{"formula": "hydrolysis of the Si–O bond in the SiO₂ cluster model SiF₃-OSiH₃ by H2O in aqueous solution", "case": "pure water, 2 explicit water molecules added, via the associative pathway", "xc": "ωB97M-V/SMD//B3LYP-D4", "remark": "this method missed its lab check", "electronic energy of TS4 (Si–O bond cleavage) relative to the separated reactants [kJ mol⁻¹]": -26.4, "ΔE_elec of the product complex vs. separated reactants [kJ mol⁻¹]": -34.5}